Computed values

Q: What does HSE06 give for Ag on Si's site in 4H-SiC (P63mc) (4H polytype, charge -1, spin 1, on the hexagonal site of Si, about C3v symmetry, nucleus: Si with 4 C at 1.83 to 1.89 Å, 1.83 Å from the atom with the most spin, mean of 3 alike) (remark: the isotropic part lacks core polarization)?
A: The ²⁹Si A-tensor principal component of least magnitude is 9.77 MHz, the ²⁹Si principal hyperfine coupling constant (intermediate in magnitude) is 9.87 MHz and the silicon-29 hyperfine interaction along the principal axis of strongest coupling is 10.4 MHz.

Task: estimate the HSE06 result for Cr_i–Zn_Si in Si (charge 0, spin 2, about Cs symmetry, nucleus: Si with 3 Si at 2.34 to 2.38 Å, 1 Zn at 2.43 Å and 1 Cr at 2.70 Å, 2.7 Å from the atom with the most spin) (remark: the isotropic part lacks core polarization).
Answer: ²⁹Si A-tensor principal component of least magnitude 0.15 MHz, ²⁹Si principal hyperfine coupling constant (intermediate in magnitude) 0.70 MHz and silicon-29 hyperfine interaction along the principal axis of strongest coupling -6.00 MHz